compound  theory  remark  adsorption energy from the free atom (negative if bound) [eV]
isolated Cu adatom on Cu(100) with 0.25 ML of Au substituted into the surface layer  r²SCAN+rVV10  this method missed its lab check on metal adatoms; the added element's arrangement is assumed  -3.298